Simulation summary

Q: What does r²SCAN+rVV10 with HSE06 band edges give for Ir(111) on LaAlO3(10−14) (rhombohedral perovskite structure)?
A: The n-type barrier height is 2.10 eV.

Q: What does dielectric-dependent PBE0 give for the GaN–a-Hf0.9La0.1O1.67N0.19 interface (remark: a learned potential made the glass)?
A: The theoretical energy gap of the insulator is 5.103 eV.